DFT results

At the PBEsol level, GeNiPdSi (Pmc2_1) shows a volume of 13.8 Å³ per atom.